Calculated properties

GaAl3O6 (space group R-3, rhombohedral) | DFT (PBE) | atomic volume: 9.6 Å³ per atom
tetragonal rutile SnO2, -0.75% uniaxial strain along [100] | rigid-ion Morse (force field) | elastic strain energy: 0.368 meV per atom | uniaxial stress (+ tensile, − compressive): -1.320 GPa
HgZnS2 (space group P3m1, trigonal) | MACE-MPA-0 (machine-learned potential) (remark: without LO-TO splitting) | highest optical phonon frequency at Γ: 301 cm⁻¹
Ba2SnTiO6 (space group P4/mmm, tetragonal), +4.5% biaxial strain in the (001) plane, other dimensions held | rigid-ion Morse (force field) (remark: without LO-TO splitting) | highest optical phonon frequency at Γ: 640 cm⁻¹
TaWMo2P4 (space group Pmm2, orthorhombic), +1.6% biaxial strain in the (001) plane | revPBE | average DOS within approximately ±0.2 eV of the Fermi level: 0.388 states/eV per atom
PbZrO2Se (space group P4mm, tetragonal), +2% biaxial strain in the (100) plane, other dimensions held | DFT (LDA) (remark: doubtful) | electron effective mass m*: 0.51 mₑ
ZrSSe, atomically thin sheet | MACE-MPA-0 (machine-learned potential) | enthalpy of formation: -1.43 eV per atom
MgZn3O4 (space group P3m1, trigonal), at 3 GPa | DFT (PBEsol) | electron effective mass m*: 0.21 mₑ
InAlPAs (space group Pmm2, orthorhombic), -2% uniaxial strain along [100] | DFT (PBEsol) | calculated minimum direct band gap: 0.928 eV
Ta2NbVO10 (space group Pm, monoclinic) | hybrid DFT (HSE06) | calculated minimum direct band gap: 3.121 eV
WAg (space group Pm-3m, cubic) | DFT (PBE) | enthalpy of formation: 1.18 eV per atom
In4GaAlN6 (space group Cm, monoclinic), -3.6% uniaxial strain along [100], other dimensions held | DFT (PBEsol) | electron effective mass m*: 0.09 mₑ